DFT results

an As dangling bond (backed by two Ga and one As) with added OH near the interface of Al2O3 on As-terminated GaAs(001), 1.2 Å into the GaAs from interface 2, the lower As-terminated (001) face of GaAs against Al2O3 by HISS (remark: one site in one model; a lower structure may be missing; the passivant also bonds to other atoms; the passivant doesn't stay bonded at the defect; the defect moves or rebonds away from this site; its depth differs with its charge; the same calculation in HSE06 missed its lab check) => E(0/-2) − EV, with EV of GaAs 0.26 eV